DFT results

Formula & Space group & System & Method & Result \\
\hline
ZrTa2C3 & C2/c & - & PBEsol & heat of formation -0.8 eV per atom \\
tetragonal VRb₂Cl₄Br₂ & #139 & (101)-oriented surface, 11.5 Å thick & HSE06 & E_vac − E_VBM 7.1 eV \\